With GGA-PBEsol, we obtain for InTi2HfB in P4/mmm, no. 123 a bulk modulus B0 of 134 GPa.
With PET-OMAD-S (machine-learned potential), we obtain for Sr3PBr3 in Pm-3m, no. 221 a bulk modulus B0 of 33 GPa.
Calculations on PtCs2P2 in Cmcm, no. 63 with PET-OMAD-S (machine-learned potential) yield a bulk modulus B0 of 19 GPa.
With SevenNet-0 (machine-learned potential), we obtain for KCsSbF6 in P3m1, no. 156 a bulk modulus B0 of 16 GPa.
With HSE, we obtain for AlGa4TlP6 in P3m1, no. 156 a bulk modulus B0 of 82 GPa.
Calculations on MgZrIrIn in F-43m with GGA-PBEsol yield a bulk modulus B0 of 142 GPa.
With GGA-PBEsol, we obtain for Zn3AuSr in I4mm, no. 107 a bulk modulus B0 of 66 GPa.
With GGA-PBEsol, we obtain for AlCdAgSe3 in Cm, no. 8 a bulk modulus B0 of 57 GPa.
Calculations on Re2SSe3 in P-3m1, no. 164 with rVV10 yield a bulk modulus B0 of 48 GPa.
With PET-OMat-S (machine-learned potential), we obtain for AlAuScLi in F-43m, no. 216 a bulk modulus B0 of 92 GPa.
With PET-OMAD-S (machine-learned potential), we obtain for Mg3HfZr5 in Cm a bulk modulus B0 of 61 GPa.
Calculations on AgHgPS4 in Pc with GGA-PBEsol yield a bulk modulus B0 of 35 GPa.
With GGA-PBEsol, we obtain for BAlIn2N3P in Amm2, no. 38 a bulk modulus B0 of 146 GPa.
Calculations on Ti4NiPd in Cmmm with HSE yield a bulk modulus B0 of 156 GPa.
Calculations on Al4P2AsSb in I-4, no. 82 with GGA-PBEsol yield a bulk modulus B0 of 73 GPa.
Calculations on ThCaRb2Se4 in P2/m, no. 10 with PET-MAD-S 1.6+D3(BJ) (machine-learned potential) yield a bulk modulus B0 of 36 GPa.